r2SCAN+rVV10 gives C20H40Cl2CoN8O6 (space group P-1) a D_calc of 1.47 g/cc.
r2SCAN+rVV10 gives V3Se4S2 (space group P-6m2) a D_calc of 4.89 g/cc.
r2SCAN+U gives Sr3FeTa2O9 (space group C2/m) a D_calc of 6.98 g/cc.
r²SCAN gives Cs(O2)4 (space group C2/m) a D_calc of 2.87 g/cc.